Calculated properties

| Formula | Space group | Case | Functional | Remark | Result |
|---|---|---|---|---|---|
| amorphous Al2O3 on cubic bixbyite In2O3(001) | - | O atom (bonded to 4 In at 2.11 to 2.26 Å; 2.4 Å into the bixbyite In2O3 from the interface) in a stack | PBEsol ΔSCF on HSE06 geometries | atoms' shifts narrowly missed their lab check; one small model of the interface | core-level O 1s binding-energy shift (relative to the mean line inside the bixbyite In2O3) 0.04 eV; initial-state part of the O 1s shift (relative to the mean line inside the bixbyite In2O3) -0.04 eV; final-state (screening) part of the O 1s shift (relative to the mean line inside the bixbyite In2O3) 0.08 eV |
| dissociative attachment of a free electron to an isolated ReI molecule producing Re and I⁻ | - | - | CCSD(T)//ωB97X-D3(BJ) | not checked against measurements; a ground state's spin is unsure | thermochemical reaction threshold ΔE(0 K) -1.05 eV |
| Ge–N bond scission by H3PO4(aq) in the Ge(OH)3-NHGe(OH)3 cluster model of an oxidized Ge nitride surface | - | 3 further explicit waters, etchant at 1 mol/L, associative path | B3LYP-D4/C-PCM | this method missed its lab check | increase in Gibbs energy at 25 °C across the pair of points setting the barrier in ωB97M-V 13.3 kJ mol⁻¹ |
| shorted TiN/PbTiO3/TiN ferroelectric capacitor (tetragonal P4mm film, all layers (001)-oriented) | - | 17 cation planes thick, ending in TiO2, rock-salt TiN strained to fit the film, abrupt single-domain model | RPBE on r2SCAN+rVV10 geometries | the same calculation in r2SCAN+rVV10 missed its lab check; the electrode is strained by up to 8.1%; sensitive to the k-mesh; carriers spilled into the film in r2SCAN+rVV10, so barriers and fields reflect a pinned band edge, not the interface; includes any change in the interface's bonding | n-type SBH difference between polarization states (away from minus toward the electrode) 0.42 eV |
| Mo(110) (bare) against a-Si3N4 terminated by NH2 at 4.3 per nm² and NH at 4.3 per nm² | - | initial uptake of tetrakis(dimethylamido)molybdenum after the inhibitor bis(dimethylamino)dimethylsilane (100 Pa; a layer with a one-molecule gap in each cell wherever it stays), precursor at 10 Pa | transition-state theory on optB88-vdW//r2SCAN+rVV10 (no better than guessing on published processes) | r2SCAN+rVV10 missed its lab check on sticking probabilities; first steps on ideal surfaces, not a film's selectivity; one patch of a glass that a learned potential made; the reference surface relaxed to a lower form; the slab has a lower form; this approach missed its lab check on selectivity; uptake on Mo(110) is rough | log10 of the ratio of the uptake rate on Mo(110) to that on Si3N4 at 150 °C 3.6 |
| trigonal Al3Pt2 | P-3m1, No. 164 | Cl_i | r2SCAN + defect scattering theory | not checked against measurements; a host atom left its site as it relaxed; spin-orbit coupling would change it | Tr(Δρ_0)/(3c) (c → 0) 43.0 μΩ cm per at.%; dilute-limit defect resistivity per at.% for current along a 33.0 μΩ cm per at.%; Δρ_0,c per at.% in the dilute limit 63.0 μΩ cm per at.% |
| RhSi | P213 | randomly placed Si atoms on Rh sites, 6.2 per 100 lattice sites, or 12% of the Rh sites, atoms at rest, averaged over directions | r2SCAN + Kubo-Greenwood on PBEsol geometries | not checked against measurements; may be somewhat high, as the method gives the perfect crystal a resistivity too; the host has few or slow carriers, so it may be off severalfold; the lattice partly rebuilt itself on relaxing; a cell changed shape, which a film might not allow; not fully relaxed | ρ_0 287 μΩ cm; ρ_res/c (c = defect concentration) 46 μΩ cm per % of sites |
| clean Si(111)-2x2, adatom model | - | reaction SiH2Cl2(g) → SiHCl2* + H* (dissociative adsorption; SiHCl2 goes to the Si adatom and H to the Si rest atom) at an adatom and the nearest rest atom (bare Si and bare Si), 1.54 nm² cell | transition-state theory on r2SCAN+rVV10 | this method missed its lab check on barriers | log₁₀ of the first-order rate constant for reaction from the adsorbed state, in s⁻¹, at 800 °C 9.5; log₁₀ of the first-order rate constant for reaction from the adsorbed state, in s⁻¹, at 1000 °C 9.9 |
| amorphous Si3N4 surface with 4.3 NH2 nm⁻² and 4.3 NH nm⁻² | - | reaction N-H* + RuCpEt(CO)2 → N-RuEt(CO)2* + CpH (RuCpEt(CO)2 = dicarbonyl(cyclopentadienyl)(ethyl)ruthenium) at a full inhibitor layer of acetic acid (bound by AcOH + NH2* → C2H3O2* + NH3; 4.3 per nm²), less one molecule per cell,, 1.16 nm² cell, gas at 10 Pa | transition-state theory on ωB97M-V//r2SCAN+rVV10 | not checked against measurements; its edge-sharing tetrahedra may be unusually reactive; one patch of a glass that a learned potential made; the slab has a lower form; with estimated vibrations | log10 of the net rate per site in s⁻¹ at 150 °C, for this reaction in the absence of competing ones -23.3; log10 of the net rate per site in s⁻¹ at 250 °C, for this reaction in the absence of competing ones -19.2; log10 of the net rate per site in s⁻¹ at 350 °C, for this reaction in the absence of competing ones -16.4 |
| amorphous Ga-Zn oxide (Ga:Zn = 5:1) | - | O atom (bonded to 2 Ga and 1 Zn; 3.52 Å from the defect) at interstitial H (charge -1; as a hydroxyl; nearest metals Ga at 2.3 Å, Zn at 2.4 Å, Ga at 2.5 Å, Ga at 2.6 Å and Ga at 2.7 Å) | HSE06 on r2SCAN geometries | such values missed their lab check; a learned potential made the glass; metals trap two of the electrons, and in HSE06 such forms are almost never as stable as charge +1; includes a lasting rearrangement of the glass | ¹⁷O QCC (C_Q) 4.62 MHz |
| bilayer of α-In2Se3-type Ga2Se3 (fourfold side down) in AbBcA CaAbC stacking | - | sites lettered from the bottom, anions in capitals | r2SCAN+rVV10 | not checked against measurements | calculated band gap 0.23 eV |
| amorphous Si-O-C network in which 9% of the atoms are C and none are H (model stoichiometry Si42C10O64) | - | reaction Si-C + H2 → Si-H + H-C of one molecule with one Si-C bond, at one 1.98 Å bond picked for a low transition state and for a low product, with the attacked Si bonded to 3 O and 1 C, and the leaving C to 4 Si at angles of 108°, 108° and 120° to the bond, with the molecule beside it, before it reacts | r2SCAN+rVV10 | the glass is a bond-switching model | d(Si–C) between the attacked and leaving atoms 1.98 Å; separation between the Si under attack and the incoming molecule's attacking H 5.73 Å; distance between the attacking H of the molecule and the transferred H 0.75 Å; C(leaving)–H(transferred) distance 5.29 Å |
| atomic H adsorbed on hydroxylated monoclinic HfO2(-111), with 2.3 terminal OH and 2.3 bridging OH per nm² | - | coverage 0.76 per nm² | r2SCAN+rVV10 | not checked against measurements; a bond of the surface opens | energy of adsorption, negative when adsorption is favorable -0.80 eV; adsorption energy per half H2 molecule consumed, free H2 as reference 1.54 eV |
| amorphous Al2O3 with 7.2 OH per nm² | - | H2 adsorbed on a full inhibitor layer of acetylacetone (enol) (bound by Hacac + OH* → C5H7O2* + H2O; 3.6 per nm²), 1.11 nm² cell | HSE06-D3(BJ)//r2SCAN+rVV10 | r2SCAN+rVV10 missed its lab check on layers' densities and losses; one patch of a glass that a learned potential made; the slab has a lower form | molecular ΔE_ads (negative for binding) -0.15 eV |
| second transition state in the aqueous oxidation of the Ge-Si bond of GeH(GeH3)2-SiH3 (a cluster model of SiGe) by HO2⁻ | - | 3 further explicit waters, etchant at 1 mol/L, multistep oxidation; at this point: Ge-Si breaks | B3LYP-D4/C-PCM | the vibrations don't confirm a saddle | d(Ge–Si) for the bond to the leaving group 3.122 Å; absolute value of the imaginary frequency 28 cm⁻¹ |
| the reaction CH2CH* + O* → CH2C* + OH* on Rh(211) | - | - | optB88-vdW//rev-vdW-DF2 | the same calculation in rev-vdW-DF2 missed its lab check | E_a relative to separately adsorbed reactants 0.95 eV |